DFT results

Task: estimate the r²SCAN result for η-W<sub>4</sub>Ni<sub>2</sub>C.
Answer: formation enthalpy -0.07 eV atom⁻¹

Q: What does GGA-PBEsol give for Ca3SnTe4 (space group P4/mmm)?
A: The formation enthalpy is -1.30 eV atom⁻¹.

Task: estimate the r²SCAN+rVV10 result for PtSe<sub>4</sub> (space group P2<sub>1</sub>/c, no. 14).
Answer: formation enthalpy -0.20 eV atom⁻¹

Task: estimate the r²SCAN result for MgCdO2 (space group R-3m).
Answer: formation enthalpy -2.07 eV atom⁻¹

Task: estimate the r²SCAN+rVV10 result for Y<sub>4</sub>InTe<sub>3</sub> (space group Cmmm, no. 65).
Answer: formation enthalpy -1.35 eV atom⁻¹

Q: What does r²SCAN give for Sr4CoNbO8 (space group Cmmm)?
A: The formation enthalpy is -2.85 eV atom⁻¹.

Q: What does DFT-LDA give for Pb<sub>31</sub>GeSe<sub>32</sub> (space group R3m, no. 160)?
A: The formation enthalpy is -0.51 eV atom⁻¹.

Task: estimate the HSE result for MgBe<sub>2</sub>P<sub>2</sub> (space group P-3m1, no. 164).
Answer: formation enthalpy -0.57 eV atom⁻¹

Q: What does GGA-PBEsol give for W<sub>7</sub>Mo<sub>24</sub>Pt (space group Fm-3m, no. 225)?
A: The formation enthalpy is 0.01 eV atom⁻¹.

Task: estimate the r²SCANh result for Y8ZrTi3Sn4O28 (space group P2/m).
Answer: formation enthalpy -3.28 eV atom⁻¹

Task: estimate the r²SCAN+rVV10 result for BaP<sub>2</sub> (space group P2<sub>1</sub>/c, no. 14).
Answer: formation enthalpy -1.02 eV atom⁻¹

Task: estimate the r²SCAN+rVV10 result for LaMnSb2 (space group P4/nmm).
Answer: formation enthalpy -0.86 eV atom⁻¹